At the r2SCAN meta-GGA level, Sc3Ni6Zn2 (Im-3m) shows a ΔH_f of -0.46 eV/atom.
Experimentally, YFeO3 (Pnma) has a band gap of 2.6 eV. At the HSE06 hybrid DFT level, YFeO3 (R-3c, No. 167) shows a calculated band-gap energy of 3.72 eV.
According to r2SCAN+rVV10, C6H12Cl2CuN4O4 (P21/c, No. 14) has a nearest-neighbour N–H distance of 1.02 Å, a nearest-neighbour C–H distance of 1.09 Å, a nearest-neighbour C–O distance of 1.26 Å, a nearest-neighbour Cu–O distance of 1.94 Å and a nearest-neighbour H–Cl distance of 2.23 Å.
According to HSE06 hybrid DFT, NaGdCr2O8 (I-4m2) has a calculated minimum vertical gap between the valence and conduction bands of 3.51 eV.